Computed values

CaCu2Ga5(103) surface (space group Immm, orthorhombic) by DFT (r2SCAN) => hydrogen adsorption energy calculated with the r²SCAN functional 0.00 eV, ΔE_ads(CO) at the r²SCAN level -1.00 eV, atomic hydrogen adsorption energy minus CO adsorption energy from the r²SCAN meta-GGA 1.00 eV
KIrS2 (space group P-3m1) by DFT (r2SCAN) => bulk modulus K 79 GPa
Mg2ReB4F (space group R-3m, rhombohedral) by DFT (r2SCAN) => total magnetic moment per atom 0.00 μB/atom
ScRe3N6 (space group P6322), (11-23) surface by DFT (r2SCAN) (remark: may be polar) => surface formation energy 2.18 J m-2